| formula | symmetry | case | theory | remark | E_form [eV] |
|---|---|---|---|---|---|
| triclinic Mn2V2O7 | P-1 | neutral vanadium-on-Mn antisite defect, supercell size: 66 atoms, reference: pure elements | MS-PBEl | doubtful: it includes the strain energy of another functional's geometry | -1.1 |